First-principles data

Hf2CSb in R-3m
functional: DFT (PBEsol)
orientation-averaged ρλ product: 11.37 10⁻¹⁶ Ω m²
(ρλ)_ab: 8.657 10⁻¹⁶ Ω m²
out-of-plane (c-axis) ρλ product: 30.53 10⁻¹⁶ Ω m²
ν_H: 0.349
polycrystalline P-wave velocity: 4.241 km s⁻¹
transverse acoustic velocity v_T in polycrystalline form: 2.041 km s⁻¹